NiB (Cmcm), +1.5% uniaxial strain along [001]
functional: PET-MAD-S 1.6 (machine-learned potential)
remark: without LO-TO splitting
highest zone-center phonon: 709 cm-1